Q: What does TM give for a neutral tungsten-on-rhodium antisite (next to 4 Co, 4 Rh and 4 Ti) in TiWRh3Co3 (space group P-4m2) (32-atom cell, from the pure elements) (remark: doubtful: it includes the strain energy of another functional's geometry)?
A: The energy of formation is 1.75 eV.

Task: estimate the rVV10 result for the neutral tellurium vacancy (site 4 of 9) in Bi2InSb3Te9 (space group P3m1) (45-atom cell, from the pure elements).
Answer: energy of formation 1.71 eV

Task: estimate the DFT (LDA) result for the neutral sulfur vacancy (site 1 of 8) in Hf2ZrNbS8 (space group Pm) (24-atom cell, from the pure elements) (remark: doubtful: it includes the strain energy of another functional's geometry).
Answer: energy of formation 3.20 eV

Q: What does PET-MAD-S 1.6 (machine-learned potential) give for the neutral silicon vacancy (site 4 of 5) in MoSi5C6 (space group P3m1) (48-atom cell, from the pure elements)?
A: The energy of formation is 7.24 eV.

Task: estimate the DFT-r2SCAN result for the neutral hafnium vacancy in Hf3PtAl3Ge2 (space group P31m) (27-atom cell, from the pure elements).
Answer: energy of formation 1.41 eV

Q: What does PET-OMat-S (machine-learned potential) give for the neutral germanium vacancy in Ti3Ir2Ge3 (space group P-62m) (24-atom cell, from the pure elements)?
A: The energy of formation is 2.03 eV.

Task: estimate the DFT-HSE06 result for neutral oxygen in an interstitial position in Si3C (space group Cmcm) (32-atom cell, C-rich) (remark: doubtful: it includes the strain energy of another functional's geometry).
Answer: energy of formation -3.03 eV

Q: What does rev-vdW-DF2 give for a neutral lead-on-zirconium antisite (8-fold site) in Zr5Pb3Sb (space group P63/mcm) (36-atom cell, from the pure elements) (remark: doubtful: it includes the strain energy of another functional's geometry)?
A: The energy of formation is 2.38 eV.

Q: What does DFT-r2SCAN give for a neutral aluminum-on-iron antisite in FeGaAl (space group I4mm) (27-atom cell, from the pure elements) (remark: doubtful: the cell, or its vacuum, may be too small for this result)?
A: The energy of formation is 1.31 eV.

Q: What does optB88-vdW give for the neutral titanium vacancy in Ti2Pt9In (space group P4/mmm) (24-atom cell, from the pure elements) (remark: doubtful: it includes the strain energy of another functional's geometry)?
A: The energy of formation is 4.05 eV.

Q: What does DFT-HSE06 give for neutral krypton in an interstitial position in La2Pd6BSn (space group C2/m) (30-atom cell, from the pure elements) (remark: doubtful: it includes the strain energy of another functional's geometry)?
A: The energy of formation is 4.25 eV.

Q: What does AM05 give for the neutral aluminum vacancy (site 1 of 2) in ordered Sc0.5Al0.5N (space group P2/m) (48-atom cell, from the pure elements) (remark: doubtful: it includes the strain energy of another functional's geometry)?
A: The energy of formation is 7.22 eV.

Task: estimate the DFT-HSE06 result for neutral interstitial arsenic in La2Ir4GeAs3 (space group P-4m2) (30-atom cell, from the pure elements) (remark: doubtful: it includes the strain energy of another functional's geometry).
Answer: energy of formation 3.22 eV

Task: estimate the SevenNet-l3i5 (machine-learned potential) result for the neutral phosphorus vacancy (site 4 of 4) in InGa6P7 (space group Imm2) (28-atom cell, from the pure elements).
Answer: energy of formation 1.93 eV

Task: estimate the DFT-r2SCAN result for neutral carbon in an interstitial position in Nb11W5 (space group Pm-3m) (32-atom cell, W-rich).
Answer: energy of formation -0.58 eV

Q: What does DFT (LDA) give for the neutral carbon vacancy (site 2 of 2) in Si2CGe (space group Pmc21) (32-atom cell, from the pure elements) (remark: doubtful: it includes the strain energy of another functional's geometry)?
A: The energy of formation is 0.60 eV.

Task: estimate the r2SCAN+rVV10 result for the neutral nickel vacancy (next to 6 Cu, 2 Ni and 4 Sn) in Ni3Cu3Sn2 (space group Pmmm) (32-atom cell, from the pure elements).
Answer: energy of formation 0.56 eV

Q: What does HSE06+D3(BJ) give for a neutral tantalum-on-hafnium antisite in HfTaSe3Te (space group P3m1) (24-atom cell, from the pure elements) (remark: doubtful: it includes the strain energy of another functional's geometry)?
A: The energy of formation is 2.33 eV.

Q: What does DFT-HSE06 give for neutral interstitial sulfur in ordered Mg0.5Hg0.5S (space group I-42d) (40-atom cell, from the pure elements) (remark: doubtful: it includes the strain energy of another functional's geometry)?
A: The energy of formation is 1.30 eV.

Q: What does DFT-HSE06 give for the neutral fluorine vacancy (site 1 of 2) in Ba2GeTe2F2 (space group P-4m2) (28-atom cell, from the pure elements) (remark: doubtful: it includes the strain energy of another functional's geometry)?
A: The energy of formation is 6.31 eV.

Task: estimate the DFT-PBEsol result for a neutral Pd vacancy in RhPdCu6 (space group P4/mmm) (32-atom cell, from the pure elements).
Answer: energy of formation 1.88 eV

Q: What does PET-OMat-S (machine-learned potential) give for the neutral chlorine vacancy in rubidium magnesium trichloride (space group Pm-3m) (40-atom cell, from the pure elements)?
A: The energy of formation is 3.56 eV.

Q: What does DFT-PBEsol give for the neutral molybdenum vacancy in a sheet of hafnium molybdate (33-atom cell, from the pure elements)?
A: The energy of formation is 11.70 eV.

Task: estimate the DFT-PBEsol result for the neutral indium vacancy (4-fold site) in MgSnIn4Se8 (space group R3m) (28-atom cell, from the pure elements).
Answer: energy of formation 0.31 eV